Simulation summary

OH-terminated amorphous SiO2 (4.1 OH nm⁻²), bis(tert-butylimido)bis(dimethylamido)molybdenum adsorbed, A = 1.45 nm² per cell by transition-state theory on HSE06-D3(BJ)//r2SCAN+rVV10 (remark: not checked against measurements; one patch of a glass that a learned potential made; the slab has a lower form) → Arrhenius activation energy of molecular desorption (250 °C) 1.34 eV, log10 of the rate constant of molecular desorption in s⁻¹ (150 °C) 5.2, log10 of the rate constant of molecular desorption in s⁻¹ (250 °C) 8.3, log10 of the rate constant of molecular desorption in s⁻¹ (350 °C) 10.3, log10 of the rate constant of molecular desorption in s⁻¹ (450 °C) 11.8